r2SCAN ΔSCF on r2SCAN+rVV10 geometries predicts that a Si atom (bonded to 2 N and 2 C) of intact adsorbed SiMe2(NMe2)2 on clean (001) face of HfO2 in the monoclinic phase (coverage 0.95 per nm²) (remark: not checked against measurements; the surface is metastable, as it has a lower form; a bond of the surface opens) has a Si 2p3/2 core-level shift relative to Si bonded to 2 N and 2 C in gas-phase SiMe2(NMe2)2 of 0.84 eV, an initial-state part of the Si 2p3/2 shift (relative to Si bonded to 2 N and 2 C in gaseous SiMe2(NMe2)2) of 1.79 eV and a final-state (screening) part of the Si 2p3/2 shift (relative to Si bonded to 2 N and 2 C in gaseous SiMe2(NMe2)2) of -0.95 eV.